With HSE06 ΔSCF on r2SCAN+rVV10 geometries, we obtain for a Te atom (bonded to 2 C) of gaseous diisopropyltellurium (Te(iPr)2) (isolated-molecule calculation) (remark: its lab check passed, but lacked some of these elements; its calibration, in a metal, may not carry over) a core-level Te 3d5/2 binding energy (from the vacuum level, calibrated to one measured line) of 578.98 eV.